Simulation summary

Within r2SCAN, CaAu₁₀Zn₂ intermetallic (Fmmm, orthorhombic) is found to have a formation energy from the elements of -0.27 eV per atom.
Within r2SCAN, HoCd intermetallic (Pm3̄m, cubic) is found to have a Fermi-level density of states of 0.81 per eV per atom.